Simulation summary

r2SCAN predicts that cubic BN (F-43m) doped with Se on 1.56% of the N sites (1.3×10²¹ cm⁻³) (periodically repeated neutral impurity with -43m point symmetry, at the pure host's r2SCAN lattice constants) (remark: not checked against measurements) has a mean nearest-neighbor distance of Se of 1.843 Å, a displacement of Se from the lattice site of 0.00 Å and a mean nearest-neighbor distance of the replaced atom in the undoped host of 1.563 Å.